First-principles data

GFN1-xTB (tight binding) run on In6P3As2Sb (P-4m2), at 8 GPa finished: average volume per atom = 25.4 Å3/atom
DFT-LDA run on Ba2PdHgO4 (P4/mmm) finished: formation energy = -1.96 eV atom⁻¹
DFT (PBEsol) run on ordered Zr0.5Ti0.5Se2 (P-4m2), keeping the ZrSnSe4 lattice finished: mean nearest-neighbour distance = 2.640 angstrom, mean distance d_avg of the 4 nearest atoms from the Ti site = 2.611 angstrom
AM05 run on RuMnCl6, nanosheet (remark: doubtful) finished: highest spin magnetic moment among all atomic sites = 3.822 μB